First-principles data

The (110) surface of Nb4VIr5 [P4/mmm] (4.0 Å film) was studied in r2SCAN+SOC, where its surface energy equals 2.82 J/m2.
A (1 0 0)-oriented surface of orthorhombic HgCd<sub>2</sub>SSe<sub>2</sub> [Cmc2<sub>1</sub>] (12.8 Å film) was studied in Stillinger-Weber (force field), where its surface energy equals 0.80 J/m2.
A (0 1 0)-oriented surface of orthorhombic ordered W<sub>0.5</sub>Mo<sub>0.5</sub>GeSi [Amm2] (4.6 Å film) was studied in LDA (remark: doubtful: it includes the strain energy of another functional's geometry), where its surface energy equals 2.18 J/m2.
Within r2SCAN+rVV10, the (110) surface of CoVO4 [Cmcm] (13.5 Å film) (remark: doubtful: the run may have ended in a false, metastable or unconverged electronic or spin state) is found to have a surface energy of 2.93 J/m2.
Within r2SCAN+D3(BJ)-ATM, the (11-20) surface of CaYS2 [P63/mmc] (9.7 Å film) is found to have a surface energy of 1.21 J/m2.
Within AM05, a (1 0 0)-oriented surface of monoclinic Sc<sub>5</sub>CO<sub>5</sub> [C2/m] (4.7 Å film) (remark: doubtful: it includes the strain energy of another functional's geometry) is found to have a surface energy of 2.64 J/m2.
Within HSE06, a (1 0 1)-oriented surface of tetragonal NiCr<sub>4</sub>V<sub>5</sub> [P4/mmm] (8.5 Å film) (remark: doubtful: it includes the strain energy of another functional's geometry) is found to have a surface energy of 3.15 J/m2.
A (0 1 0)-oriented surface of orthorhombic Co<sub>5</sub>IrSc<sub>6</sub> [Cmmm] (19.7 Å film) was studied in PBEsol, where its surface energy equals 1.96 J/m2.
A (11-20)-oriented surface of trigonal ordered K<sub>1.5</sub>Na<sub>1.5</sub>Bi [P3m1] (8.4 Å film) was studied in r2SCAN+SOC (remark: doubtful: it includes the strain energy of another functional's geometry), where its surface energy equals 0.31 J/m2.
A (1 1 0)-oriented surface of B2 AlPt [Pm-3m] (6.5 Å film) was studied in PBEsol, where its surface energy equals 1.21 J/m2.
A (11-20)-oriented surface of rhombohedral Ga<sub>4</sub>BP<sub>4</sub>Sb [R3m] (5.7 Å film) was studied in MACE-MPA-0 (machine-learned potential), where its surface energy equals 0.37 J/m2.
Within PET-OMat-S (machine-learned potential), a (11-20)-oriented surface of rhombohedral Al<sub>2</sub>CoTi [R-3m] (4.1 Å film) is found to have a surface energy of 1.58 J/m2.
Within PBEsol, the (11-20) surface of MgSc2MnO6 [R-3] (7.9 Å film) is found to have a surface energy of 1.34 J/m2.
A (0 1 0)-oriented surface of cementite-type Cr<sub>3</sub>C (13.2 Å film) was studied in HSE06 (remark: doubtful: it includes the strain energy of another functional's geometry), where its surface energy equals 3.72 J/m2.
A (1 1 0)-oriented surface of cubic AlCoIrHf [F-43m] (6.5 Å film) was studied in vdW-DF-cx (remark: doubtful: it includes the strain energy of another functional's geometry), where its surface energy equals 2.43 J/m2.
The (110) surface of TiCu2Al [Fm-3m] (8.4 Å film) was studied in SevenNet-l3i5 (machine-learned potential), where its surface energy equals 1.57 J/m2.
A (0001)-oriented surface of rhombohedral Fe<sub>6</sub>ScGe<sub>4</sub> [R-3m] (13.1 Å film) was studied in vdW-DF2 (remark: not the ground state; doubtful: it includes the strain energy of another functional's geometry), where its surface energy equals 0.99 J/m2.
Within HSE06, the (110) surface of TaNbMo2 [P4/mmm] (9.0 Å film) (remark: doubtful: it includes the strain energy of another functional's geometry) is found to have a surface energy of 2.90 J/m2.
A (1 0 0)-oriented surface of tetragonal ordered ZnS<sub>0.8</sub>Te<sub>0.2</sub> [I-4] (13.0 Å film) was studied in r2SCAN, where its surface energy equals 0.95 J/m2.
Within HSE06, the (101) surface of scheelite SrWO4 [I41/a] (9.8 Å film) is found to have a surface energy of 0.54 J/m2.
The (100) surface of ZrPd2Zn2 [P4/mbm] (11.0 Å film) was studied in r2SCAN, where its surface energy equals 1.72 J/m2.
Within HSE06, the (001) surface of Rh4InSe8 [F-43m] (5.3 Å film) (remark: doubtful: it includes the strain energy of another functional's geometry) is found to have a surface energy of 0.53 J/m2.
A (1 1 0)-oriented surface of elpasolite CrNaK<sub>2</sub>F<sub>6</sub> (11.7 Å film) was studied in HSE06, where its surface energy equals 0.47 J/m2.
Within PET-OMat-S (machine-learned potential), a (1 0 1)-oriented surface of tetragonal GaPtZr<sub>4</sub> [P4/mcc] (8.4 Å film) is found to have a surface energy of 1.62 J/m2.
The (001) surface of SrMg2Pt [Cmcm] (8.1 Å film) was studied in vdW-DF-C09 (remark: doubtful: it includes the strain energy of another functional's geometry), where its surface energy equals 1.03 J/m2.
Within HSE06, a (1 1 0)-oriented surface of tetragonal TiSc<sub>4</sub>N<sub>5</sub> [I4/mmm] (4.4 Å film) (remark: doubtful: it includes the strain energy of another functional's geometry) is found to have a surface energy of 1.32 J/m2.
Within r2SCAN+D4, a (1 0 1)-oriented surface of tetragonal Zn<sub>2</sub>Cu<sub>4</sub>Ca [I4/mmm] (3.9 Å film) is found to have a surface energy of 1.57 J/m2.
A (0001)-oriented surface of trigonal Mo<sub>2</sub>W<sub>4</sub>Ta<sub>3</sub> [P-3m1] (16.5 Å film) was studied in r2SCAN, where its surface energy equals 3.51 J/m2.
A (0 0 1)-oriented surface of monoclinic NbLuO<sub>4</sub> [C2/m] (20.2 Å film) was studied in PBEsol, where its surface energy equals 1.06 J/m2.
Within MACE-MPA-0 (machine-learned potential), a (0 1 0)-oriented surface of monoclinic BiPd<sub>2</sub>Ca<sub>2</sub> [C2/c] (11.3 Å film) is found to have a surface energy of 0.64 J/m2.
Within HSEsol, the (010) surface of Pb3SnS4 [P21/m] (6.2 Å film) (remark: doubtful: it includes the strain energy of another functional's geometry) is found to have a surface energy of 0.45 J/m2.
A (1 0 0)-oriented surface of tetragonal CoUAs<sub>2</sub> [P4/nmm] (3.9 Å film) was studied in LDA+SOC (remark: doubtful: it includes the strain energy of another functional's geometry), where its surface energy equals 1.44 J/m2.